Q: What does DFT (r2SCAN) give for MnPd4In3 (P4/mmm)?
A: The per-atom electron population of the occupied In(5p) states is 2.2 and the mean energy of the filled indium 5p states measured from the Fermi level is -3.72 eV.

Task: estimate the r2SCAN+U result for CeTiO3Cl (C2/m).
Answer: net magnetic moment μ 0.17 μ_B/atom